First-principles data

compound	symmetry	system	theory	shortest B-Cu distance [Å]
copper (Cu)	Fm-3m	pair of substitutional cobalt (replacing copper) and interstitial boron atoms, supercell of 108 sites, pair distance 1.83 Å, 4 shared host neighbours, B with 5 neighbouring Cu	r²SCAN	1.95